Calculated properties

Task: estimate the TASK result for interstitial H near the interface of HfO2 on In-terminated InP(001) (0.5 Å into the amorphous HfO2 from interface 2, the lower cation-terminated (001) face of InP against HfO2, bonded to 1 H at charge +1, bonded to 1 Hf + 1 In at charge -1) (remark: one site in one model; one charge is only metastable; the defect moves or rebonds away from this site; the same calculation in HSE06 missed its lab check).
Answer: (+1/-1) charge transition level above the VBM of InP 1.85 eV

Task: estimate the HSE06 result for a P vacancy decorated with H near the Al2O3 on In-terminated InP(001) interface (2.0 Å into the InP from interface 1, its upper cation-terminated (001) face against Al2O3) (remark: one site in one model; the passivant doesn't stay bonded at the defect; includes a wider rearrangement of the stack; its depth differs with its charge; this method missed its lab check).
Answer: (+2/0) charge transition level above the VBM of InP 0.73 eV